First-principles data

## trigonal HfZr2S5Se (space group P3m1), Br(Se), substituted fraction x = 1/4
PBE+D3(BJ) results
substitution energy E_sub: -0.5 eV

## cubic Co3Au (space group Pm-3m), neutral Va(Au), periodic cell with 32 atoms
DFT (PBEsol) results
remark: doubtful
net spin magnetisation per cell: 43.12 Bohr magnetons